Calculated properties

* cubic Lu4NiGa12 (Im-3m), crystal structure from r2SCAN: HSE06 + Boltzmann transport with a constant mean free path (remark: not checked against measurements) transverse orbital magnetoresistance Δρ/ρ at Bλ = 100 T nm (averaged over three axes) 11 %, transverse orbital magnetoresistance Δρ/ρ at Bλ = 1000 T nm (averaged over three axes) 290 %, orbital contribution to the longitudinal magnetoresistance at Bλ = 100 T nm, averaged over x, y and z 6.5 %, orbital contribution to the longitudinal magnetoresistance at Bλ = 1000 T nm, averaged over x, y and z 44 %
* electron-impact ion-pair formation from gas-phase PHCl giving PH⁺ and Cl⁻: ωB97M-V//ωB97X-D3(BJ) (remark: not checked against measurements) thermodynamic threshold (T = 0 K) 9.79 eV
* gas-phase reaction CH2CHNCH2 → CH2CNCH2 + H: CCSD(T)//PBE0-D3(BJ) (remark: not checked against measurements) reaction enthalpy at 298 K 412.2 kJ/mol
* gas-phase ion-pair formation e⁻ + GaEt2Cl → GaEt2⁺ + Cl⁻ + e⁻: CCSD(T)//ωB97X-D3(BJ) (remark: not checked against measurements) thermodynamic threshold (T = 0 K) 7.03 eV
* GaN, As incorporated on the N sublattice, neutral point defects, number density 1·10²⁰ cm⁻³: r2SCAN + T-matrix and Boltzmann transport (remark: this method missed its lab check) κL (⊥ c, 300 K) 125 W/m-K, lattice thermal conductivity along the c axis at 300 K 128 W/m-K
* the transition state of the gas-phase protolysis Pt(CH3)3Cp + HCl → Pt(CH3)2CpCl + CH4, singlet path, step 1 of 2: ωB97X-D3(BJ) Pt–C distance (bond broken in the reaction) 2.29 Å, Pt–C Mayer BO (bond cleaved in the reaction) 0.52, H–Cl distance (bond broken in the reaction) 1.93 Å, H–Cl Mayer BO (bond cleaved in the reaction) 0.33, Pt–Cl distance (bond formed in the reaction) 3.33 Å, Mayer bond order of the new Pt–Cl bond made by the reaction 0.16
* amorphous InGaZnO4, Ga atom (bonded to 4 O; 3.86 Å from the defect) at interstitial H (charge -1; as H on metal; nearest metals Zn at 1.7 Å, In at 1.8 Å, Ga at 2.9 Å, Zn at 3.0 Å and In at 3.2 Å): LAK on r2SCAN geometries (remark: such values missed their lab check; a learned potential made the glass; usually not the lowest form at this charge; includes a lasting rearrangement of the glass) ⁷¹Ga C_Q -19.4 MHz
* Sm-doped tetragonal (P42/nmc) ZrO2 with Sm on 12.5% of cation sites and compensating vacancies on 3.12% of O sites, σ = 0, single SQS configuration, Zr28Sm4O62: r2SCAN+rVV10 (remark: the cell is held, and may deform if free) effective polar-mode frequency 205 cm⁻¹
* polar orthorhombic HfO2 (space group 29) with a cation-site Ti fraction of 6.25%, (111) film, 0% biaxial strain, one Hf30Ti2O64 SQS, lowest-barrier unconstrained switching path found, 32 f.u.: r2SCAN+rVV10 volume per cation site at the transition state 33.15 Å³, theoretical band gap (at the transition state) 3.3 eV
* the gas-phase reaction Ru(iPr-amd)2(CO)2 → Ru(iPr-amd)2(CO) + CO, iPr-amd: N,N'-diisopropylacetamidinato: a collision-limit estimate on r2SCAN-D4//PBE0-D3(BJ) (remark: not checked against measurements) log₁₀ of the upper-bound high-pressure-limit rate coefficient in s⁻¹ at 200 °C -5.1, log₁₀ of the upper-bound high-pressure-limit rate coefficient in s⁻¹ at 300 °C -0.9, log₁₀ of the upper-bound high-pressure-limit rate coefficient in s⁻¹ at 400 °C 2.1
* reaction Mo((CH3)3CN)2(CH3NCH2)(N(CH3)2)* → Mo((CH3)3CN)2(N(CH3)2)* + CH3NCH2* on Mo(111): harmonic transition-state theory on r2SCAN+rVV10//rev-vdW-DF2 (remark: the same calculation in rev-vdW-DF2 missed its lab check on barriers; the barrier may be too low, as DFT didn't follow the whole path) 200 °C forward rate constant, log10(k/s⁻¹) 11.0, 300 °C forward rate constant, log10(k/s⁻¹) 11.3, 400 °C forward rate constant, log10(k/s⁻¹) 11.4, base-10 logarithm of the per-site reverse rate constant in s⁻¹ at 300 °C and unit coverages -0.6
* gas-phase dissociation AcOEt → CH3CH2OCO + CH3, parent molecule: ethyl acetate: ωB97M-V//ωB97X-D3(BJ) (remark: not checked against measurements) bond dissociation energy at 0 K 4.03 eV
* the reaction C2H4* → 2 CH2* on Cu(111): harmonic transition-state theory on r2SCAN+rVV10//rev-vdW-DF2 (remark: the same calculation in rev-vdW-DF2 missed its lab check on barriers; the saddle has no imaginary mode on a rigid slab) 200 °C forward rate constant, log10(k/s⁻¹) -3.6, 300 °C forward rate constant, log10(k/s⁻¹) -0.7, 400 °C forward rate constant, log10(k/s⁻¹) 1.2, base-10 logarithm of the per-site reverse rate constant in s⁻¹ at 300 °C and unit coverages 10.7, log10 of the fraction of gas-phase collisions with the surface that lead to reaction at 300 °C -10.9
* α-Al2O3, H–F complex (H_i–F_O), charge 0, atom: F with 3 Al at 1.76 to 2.16 Å and 1 O at 2.25 Å, part of the defect: HSE06 ΔSCF on r2SCAN geometries (remark: such values missed their lab check, which had only other elements) F 1s binding energy minus that of fluorine substituting for oxygen in charge state +1 -2.59 eV
* clean (10-10) face of AlN, reaction In (adatom) + Al (top layer) → In (top layer) + Al (adatom) (an adatom's exchange into the top layer), 1.23 nm² simulation cell: transition-state theory on HSE06-D3(BJ)//r2SCAN+rVV10 (remark: not checked against measurements) log10[k(1100 °C)/s⁻¹] 1.9, log10[k(1350 °C)/s⁻¹] 3.6, log10[k(1600 °C)/s⁻¹] 4.8
* O interstitial in amorphous In-Ga-Zn-O (In:Ga:Zn = 3:1:2), charge -1, with O bonded to Zn at 1.98 Å, Zn at 2.01 Å, Zn at 2.25 Å, In at 2.34 Å: r2SCAN (remark: a learned potential made the glass) AIM charge q(O) of that atom -1.03 e
* amorphous In-Ga-Zn oxide (In:Ga:Zn = 1:1:4), O vacancy (charge +1; the missing O was bonded to 1 In, 1 Ga and 1 Zn; nearest metals Ga at 1.7 Å, In at 2.1 Å, Zn at 2.4 Å, In at 3.5 Å and In at 3.5 Å): LAK on r2SCAN geometries (remark: not checked against measurements; a learned potential made the glass; it may ionize in a larger cell; this form is never the stable one in HSE06) standard deviation σ of the entire In, Ga and H hyperfine pattern in ESR 88.3 mT, residual In, Ga and H hyperfine-induced ESR width without the dominant nucleus (SD of the full spectrum about its centre) 53.0 mT, unpaired-spin participation ratio relative to the cell size (about 160 atoms) 0.053
* TaAl3 (I4/mmm), (110) surface, D022 structure, 16.3 Å slab, relaxed in the 1×1 cell, cut between atomic planes 1.36 Å apart, with Al outermost on one side and Ta and Al on the other, on the side cut with Ta and Al outermost, for the outermost Al atom: r2SCAN out-of-plane displacement Δz from the bulk site (positive outward) 1.38 Å, magnitude of the lateral shift from the unrelaxed bulk position 2.52 Å, net Bader charge 0.20 e, shortest Al-Al interatomic distance 2.645 Å
* the gas-phase dissociation GeCl2(NEtMe)⁺ → GeCl(NEtMe) + Cl⁺: ωB97M-V//ωB97X-D3(BJ) (remark: not checked against measurements; the ion is at best metastable) reaction energy for dissociation at 0 K 7.64 eV
* non-crystalline HfO2 carrying 6.7 OH per nm² of surface, Cl atom (bonded to Al; accepting an H bond from O; one of 2 alike) of intact adsorbed AlCl3, coverage 0.84 × 10¹⁴ cm⁻²: r2SCAN ΔSCF on r2SCAN+rVV10 geometries (remark: not checked against measurements; one small patch, and a learned potential made the glass; a bond of the surface opens) chemical shift ΔEb of the chlorine 2p3/2 binding energy relative to chlorine bonded to aluminum in AlCl3 vapour -2.29 eV, Cl 2p3/2 CLS in the initial-state approximation, relative to Cl bonded to Al in isolated AlCl3 molecules -1.20 eV, final-state component ΔE_final of the Cl 2p3/2 shift from Cl bonded to Al in AlCl3 gas -1.09 eV
* V_N near the interfaces of Si3N4 on polar-terminated Al0.25Ga0.75N, 2.3 Å into amorphous Si3N4 from interface 2 (N face, (000-1), of Al0.25Ga0.75N), site bonded to 3 Si: HSE06 (remark: one site in one model; a metastable level; the defect moves or rebonds away from this site; a nearby site is lower; a lower state of another sort isn't counted; not converged with the cell's size; this method missed its lab check; includes rebonding) defect level above the Al0.25Ga0.75N VBM for a change of charge from +1 to +2 with atoms frozen in the initial-state geometry 0.47 eV, 1D configuration coordinate offset ΔQ, charge states +2/+1 6.8 amu^½ Å
* gaseous S(O)H, name: hydridooxosulfur: ωB97M-V//ωB97X-D3(BJ) AEA 1.22 eV
* gas-phase dissociative electron attachment e⁻ + C6H5Br → Ph + Br⁻, parent molecule: bromobenzene: PBE0-D3(BJ)//ωB97X-D3(BJ) (remark: not checked against measurements) thermodynamic threshold (T = 0 K) 0.22 eV
* gaseous Ge(OEt)2, name: diethoxogermanium: binary-encounter-Bethe (BEB) theory on Hartree-Fock orbitals with an ωB97M-V threshold (remark: not checked against measurements) rate coefficient for ionization by electron impact (Maxwell–Boltzmann distribution, k_BT_e = 2 eV) 3e-16 m³/s, rate coefficient for ionization by electron impact (Maxwell–Boltzmann distribution, k_BT_e = 3 eV) 2.6e-15 m³/s, rate coefficient for ionization by electron impact (Maxwell–Boltzmann distribution, k_BT_e = 5 eV) 1.8e-14 m³/s, rate coefficient for ionization by electron impact (Maxwell–Boltzmann distribution, k_BT_e = 10 eV) 1e-13 m³/s
* a-In–Ga–Zn–O with cation ratio In:Ga:Zn = 1:3:2, O atom (bonded to 2 In and 1 Ga; 3.17 Å from the defect) at interstitial H (charge -1; as a hydroxyl; nearest metals Zn at 2.4 Å, Zn at 2.5 Å, Zn at 2.8 Å, In at 2.9 Å and Ga at 2.9 Å): r2SCAN (remark: such values missed their lab check; a learned potential made the glass; metals trap two of the electrons, and in HSE06 such forms are almost never as stable as charge +1) oxygen-17 quadrupolar coupling C_Q 4.24 MHz, electric-field-gradient (EFG) asymmetry η 0.54
* [Ni(NH3)6]²⁺(aq), octahedral structure, 2S + 1 = 3: ωB97M-V/SMD//B3LYP-D4 with no outer waters highest occupied molecular orbital (HOMO) energy -9.170 eV, orbital energy of the possibly diffuse LUMO 0.787 eV, implicit-solvent free energy of solvation -781.8 kJ/mol, dipole moment about the center of mass 0.04 D
* interstitial O2 molecule in amorphous In-Ga-Zn oxide (In:Ga:Zn = 2:3:1), vs. gas-phase O2, Fermi level set to the CB edge, site by a void, relaxed structure for q = 0: triplet O2, zero metal coordination on each O: DD-PBE0 (remark: a learned potential made the glass; not checked against measurements, and a related check on crystals missed; without dispersion; one site in one model) defect formation energy E^f[X^q] for q = 0 1.18 eV, defect formation energy E^f[X^q] for q = -2 -0.98 eV
* reaction Mo(NH2)(Cp)* → Mo(Cp)* + NH2* on Mo/N-terminated β-Mo2N(001): optB88-vdW//rev-vdW-DF2 (remark: the same calculation in rev-vdW-DF2 missed its lab check) intrinsic activation energy of the surface step, from the adsorbed reactant 0.96 eV
* F solute at the Σ5(310)[001] STGB in bcc W, 0.79 nm² per solute atom: r2SCAN (remark: only its sign was checked against measurements) ΔW_sep per solute atom (Rice-Wang), solute at the most stable site of either fracture surface, negative for embrittlement -4.26 eV, W_sep(segregated) − W_sep(clean), solute at the lowest-energy site on either fracture surface -0.86 J/m²
* an O vacancy near the interface of amorphous Al2O3 on amorphous SiO2, 0.6 Å into the amorphous Al2O3 from interface 1, at a site bonded to 1 Al + 1 Si: r2SCAN (remark: one site in one model; shallow levels aren't counted; a lower structure may be missing) equilibrium charge state for EF = E_VBM of a-Al2O3 2 e, stable charge state with the Fermi level at the conduction band minimum of a-Al2O3 0.00 e
* the first transition state in the aqueous cleavage of the Ge-N bond of Ge(OH)3-NHGe(OH)3 (a cluster model of the oxidised surface of a nitride of Ge) by water, 3 further explicit waters, in pure water, associative path; at this point: Ge-O forms: ωB97M-V/SMD//B3LYP-D4 Wiberg bond order between the central Ge and the leaving N 0.60, IAO-derived charge of the germanium center 1.74 e, IAO atomic charge on the departing N atom -0.89 e, bond order (Wiberg) of the nascent Ge–O bond 0.08
* dried a-SiO2 with strained, exposed Si sites and 1.4 free OH/nm², reaction GeCl4 → GeCl3* + Cl* (opening one of the surface's Si-O bonds), 1.45 nm² surface unit cell, gas-phase pressure of 10 Pa: transition-state theory on rev-vdW-DF2//r2SCAN+rVV10 (remark: this method missed its lab check on sticking probabilities; one patch of a glass that a learned potential made; the product can fall back, so it assumes a further step that takes 1 s; the slab has a lower form; with estimated vibrations) log10(r_net / s⁻¹) per site at 150 °C, competing reactions neglected -3.7, log10(r_net / s⁻¹) per site at 250 °C, competing reactions neglected -5.4, log10(r_net / s⁻¹) per site at 350 °C, competing reactions neglected -6.6, log10(r_net / s⁻¹) per site at 450 °C, competing reactions neglected -7.4